Ru(cymene)(chd) adsorbed on Ru(10-15) precovered with 5.9 NH per nm², 1.69 nm² cell, chd: 1,3-cyclohexadiene, cymene: p-cymene
functional: RPBE//rev-vdW-DF2
remark: the same calculation in rev-vdW-DF2 missed its lab check on clean surfaces; the layer rearranges into a higher form than its reference, and a lower one may exist; an adsorbate's ring lies on the surface, and has nearly left its metal; an adsorbed state may be short-lived; the search may have missed a lower arrangement of the layer
adsorption energy, with more negative values meaning stronger binding: 1.82 eV
ΔΔE_ads vs. clean surface (positive = weaker binding): 3.87 eV

[CH3][N]1[SiH]2[N]([CH3])[C]12[CH3] adsorbed on Ni/Si-terminated NiSi(010) (axes b < a < c)
functional: optB88-vdW//rev-vdW-DF2
remark: the same calculation in rev-vdW-DF2 missed its lab check; a pose with a barely broken bond is lower; some starts fell apart, so it may be short-lived
adsorption energy, with more negative values meaning stronger binding: -3.21 eV
reaction energy of formation from gaseous CH4, NH3, SiH4 and H2: 2.10 eV

CF2 on GaN(0001) with 75% of the top-layer Ga atoms bonded to H, 0.95 intact molecules per nm²
functional: ωB97M-V//r2SCAN+rVV10
remark: not checked against measurements; the slab has an unscreened polarization field; at best metastable, as a reacted form is lower in r2SCAN+rVV10
E_ad (negative values indicate attraction to the surface): -1.17 eV

O3 adsorbed on Ir(111) precovered with 2.5 Me-amd per nm², 1.61 nm² cell, Me-amd: N,N'-dimethylacetamidinate
functional: RPBE//rev-vdW-DF2
remark: the same calculation in rev-vdW-DF2 missed its lab check on clean surfaces; includes a transfer of charge that depends on the cell, and is probably overstated; an adsorbed state may be short-lived; only a state on top of the layer, and a chemisorbed one may have been missed; it may split as it lands
adsorption energy, with more negative values meaning stronger binding: -0.83 eV

B2H6 adsorbed on hydroxylated m-HfO2(001), 7.6 bridging OH nm⁻², 0.95 intact molecules per nm²
functional: RPBE-D3//r2SCAN+rVV10
remark: not checked against measurements; at best metastable, as a reacted form is lower in r2SCAN+rVV10
E_ad (negative values indicate attraction to the surface): -0.37 eV

Ti(CH3)Cl3 on C2H5-covered, Al-terminated Al3Ti(110) (C2H5 coverage 5.7 nm⁻²), in-plane cell area 1.4 nm²
functional: rev-vdW-DF2
remark: this method missed its lab check on clean surfaces; an adsorbed state may be short-lived
adsorption energy, with more negative values meaning stronger binding: -0.37 eV

adsorbed SiH2I2 on the mixed Ru/Si-terminated (110) surface of CsCl-type RuSi with a precoverage of 7.2 Cl atoms per nm², in-plane cell area 0.97 nm²
functional: RPBE//rev-vdW-DF2
remark: the same calculation in rev-vdW-DF2 missed its lab check on clean surfaces; the layer rearranges into a higher form than its reference, and a lower one may exist; an adsorbed state may be short-lived
adsorption energy, with more negative values meaning stronger binding: 0.66 eV

MoI4 adsorbed on Si-terminated tetragonal MoSi2(112) precovered with 19.4 Mo per nm², 1.24 nm² cell
functional: rev-vdW-DF2
remark: this method missed its lab check on clean surfaces; the surface itself rearranges; the layer rearranges into a lower form than its reference; an adsorbed state may be short-lived; it may split as it lands
adsorption energy, with more negative values meaning stronger binding: -8.63 eV